| Formula | Space group | System | Theory | Remark | Result |
|---|---|---|---|---|---|
| SiO$_2$ on (1$\bar{1}$00) 4H-SiC | - | Si atom (bonded to 4 O at 1.60 to 1.64 Å; 4.8 Å from the defect's centre; 4.0 Å into the amorphous SiO2 from the other interface) at interstitial C (charge 0; 5.7 Å into the amorphous SiO2 from the interface) in a stack | PBEsol ΔSCF on HSE06 geometries | atoms' shifts narrowly missed their lab check; one small model of the interface; the frozen core made Si's shifts 12% too large in test molecules; includes this model's interface dipole | shift in the silicon 2p core-electron binding energy from its mean inside the pristine 4H-SiC 2.46 eV; ΔE$_{init}$(Si 2p) relative to the mean binding energy inside defect-free 4H-SiC 0.96 eV; core-hole screening component of the silicon 2p XPS shift from the mean peak position inside the 4H-SiC without the defect 1.50 eV |
| SiO2 on Si(001) under 1.5% biaxial compression | - | Si atom (bonded to 1 H at 1.52 Å and 4 O at 1.70 to 1.72 Å; bonded to the added H; 5.4 Å into the amorphous SiO2 from the interface) at interstitial H (charge -1; 5.1 Å into the amorphous SiO2 from the interface) in a stack | PBEsol ΔSCF on HSE06 geometries | atoms' shifts narrowly missed their lab check; one small model of the interface; the frozen core made Si's shifts 12% too large in test molecules | Si 2p binding energy shift with respect to the same atom without the defect -2.10 eV; Si 2p chemical shift due to initial-state effects, relative to the same atom in the defect-free system -1.80 eV; core-hole screening contribution to the Si 2p shift with respect to the same atom in the absence of the defect -0.30 eV |
| Si$_4$O$_5$N$_2$ film on the Si(001) substrate | - | Si atom (bonded to 1 O at 1.62 Å, 2 N at 1.70 to 1.78 Å and 1 Cl at 2.07 Å; bonded to the added Cl; 4.1 Å into the amorphous Si4O5N2 from the interface) at a Si dangling bond (backed by two N and one O) with added Cl (charge 0; 4.2 Å into the amorphous Si4O5N2 from the interface) in a stack | r²SCAN ΔSCF on HSE06 geometries | atoms' shifts narrowly missed their lab check; one small model of the interface; the frozen core made Si's shifts 12% too large in test molecules; includes this model's interface dipole | ΔE$_B$(Si 2p) referenced to the mean E$_B$ inside the Si without the defect 3.83 eV |
| Al$_2$O$_3$ film on the Si(001) substrate | - | Si atom (bonded to 1 O at 1.81 Å and 2 Si at 2.33 Å; 0.0 Å from the defect's centre; 0.6 Å into the Si from the interface) at a Si dangling bond (backed by two Si and one O) (charge -1; 0.6 Å into the Si from the interface) in a stack | HSE06 ΔSCF | atoms' shifts narrowly missed their lab check; one small model of the interface; the frozen core made Si's shifts 12% too large in test molecules | ΔE$_B$(Si 2p) referenced to the mean E$_B$ inside the Si without the defect -0.14 eV |
| Si$_3$N$_4$/Al$_{0.25}$Ga$_{0.75}$N system (polar Al$_{0.25}$Ga$_{0.75}$N orientations) | - | Si atom (bonded to 4 N at 1.68 to 1.89 Å; 3.3 Å from the defect's centre; 5.0 Å into the amorphous Si3N4 from the interface at the N face (000-1) of Al0.25Ga0.75N) at an N vacancy (charge +3; 3.7 Å into the amorphous Si3N4 from the interface at the N face (000-1) of Al0.25Ga0.75N) in a stack | r²SCAN ΔSCF on HSE06 geometries | atoms' shifts narrowly missed their lab check; one small model of the interface; includes a wider rearrangement of the stack; atoms move off their sites; a bond of the stack has broken; the frozen core made Si's shifts 12% too large in test molecules | Si 2p binding energy shift with respect to the same atom without the defect 1.33 eV |
| 4H-carborundum | - | substitutional Se on the C site, 4H polytype, charge +2, on the C site with 4 Si at 1.89 Å, atom: Si with 3 C at 1.83 Å and 1 Se at 2.26 Å, 2.3 Å from the defect | HSE06 ΔSCF on r²SCAN geometries | such values missed their lab check; the frozen core may make Si's shifts 10 to 20% too large | Si 2p binding energy shift with respect to the corresponding site in the pristine bulk 1.38 eV; Si 2p core-level binding energy shift relative to the average over Si sites in the perfect crystal 1.36 eV |
| a-HfO$_2$/a-SiO$_2$ stack | - | Si atom (bonded to 4 O at 1.60 to 1.64 Å; 7.4 Å from the defect's centre; 1.5 Å into the amorphous SiO2 from the other interface) at interstitial H (charge +1; 5.7 Å into the amorphous SiO2 from the interface) in a stack | PBEsol ΔSCF on HSE06 geometries | atoms' shifts narrowly missed their lab check; one small model of the interface; the frozen core made Si's shifts 12% too large in test molecules | Si 2p binding energy shift with respect to the same atom without the defect 0.25 eV; Si 2p chemical shift due to initial-state effects, relative to the same atom in the defect-free system 0.24 eV; core-hole screening contribution to the Si 2p shift with respect to the same atom in the absence of the defect 0.01 eV |
| rhombohedral LaAlO3 | R-3c | Hf on Al's site next to Si on Al's site, charge +2, atom: Si with 6 O at 1.78 to 1.82 Å, part of the defect | HSE06 ΔSCF on r²SCAN geometries | such values missed their lab check; the frozen core may make Si's shifts 10 to 20% too large | ΔE$_B$(Si 2p) relative to Si_Al (q = +1) 0.08 eV |
| La-doped HfO$_2$/SiO$_2$ gate stack on Si(001) | - | Si atom (bonded to 1 F at 1.59 Å, 1 O at 1.64 Å and 2 Si at 2.36 Å; bonded to the added F; 0.5 Å into the Si from the Si/SiO2 interface at the channel's lower face) at a Si dangling bond (backed by two Si and one O) with added F (charge 0; 0.2 Å into the amorphous SiO2 from the Si/SiO2 interface at the channel's lower face) in a stack | PBEsol ΔSCF on HSE06 geometries | atoms' shifts narrowly missed their lab check; one small model of the interface; the frozen core made Si's shifts 12% too large in test molecules | ΔE$_B$(Si 2p) referenced to the mean E$_B$ inside the Si without the defect 1.80 eV; initial-state contribution to the Si 2p core-level shift relative to the mean line position inside the defect-free Si 1.06 eV; Si 2p BE shift due to core-hole screening, relative to the mean line inside the Si in the absence of the defect 0.74 eV |